First-principles data

Q: What does SevenNet-0+D3(BJ) (machine-learned potential) give for Cu2Tl2SiGeSe8 (C2)?
A: The lowest zone-center optical phonon frequency (negative if imaginary) is 31.23 cm⁻¹.

Q: What does SevenNet-l3i5 (machine-learned potential) give for UNi6Ge6 (P6/mmm)?
A: The lowest zone-center optical phonon frequency (negative if imaginary) is -56.65 cm⁻¹.

Task: estimate the MACE-MPA-0 (machine-learned potential) result for Ru2GeSi (P2_1).
Answer: lowest zone-center optical phonon frequency (negative if imaginary) 122.3 cm⁻¹

Q: What does GGA-PBEsol give for Na2AgAuTe2 (P-6m2)?
A: The lowest zone-center optical phonon frequency (negative if imaginary) is -25.18 cm⁻¹.

Task: estimate the MACE-MPA-0 (machine-learned potential) result for Ta4GaGeC2 (P-6m2).
Answer: lowest zone-center optical phonon frequency (negative if imaginary) 60.27 cm⁻¹

Task: estimate the GGA-PBEsol result for Mg2Fe3In (R-3m).
Answer: lowest zone-center optical phonon frequency (negative if imaginary) 102.6 cm⁻¹

Task: estimate the MACE-MPA-0 (machine-learned potential) result for Nb3Mo2WC2N4 (Cm).
Answer: lowest zone-center optical phonon frequency (negative if imaginary) 96.61 cm⁻¹

Q: What does HSE give for TaIrNi2 (P4/mmm)?
A: The lowest zone-center optical phonon frequency (negative if imaginary) is 111.5 cm⁻¹.

Task: estimate the MACE-MPA-0 (machine-learned potential) result for Pb3SnHg2Te6 (Cmmm).
Answer: lowest zone-center optical phonon frequency (negative if imaginary) -35.35 cm⁻¹

Task: estimate the MACE-MPA-0 (machine-learned potential) result for ZrMnGe (I4/mmm).
Answer: lowest zone-center optical phonon frequency (negative if imaginary) 103.8 cm⁻¹

Task: estimate the MACE-MPA-0 (machine-learned potential) result for Mo2Ru3 (I4/mmm).
Answer: lowest zone-center optical phonon frequency (negative if imaginary) -55.71 cm⁻¹

Q: What does EAM (force field) give for Fe2Pd3Ni3 (Pm)?
A: The lowest zone-center optical phonon frequency (negative if imaginary) is 33.20 cm⁻¹.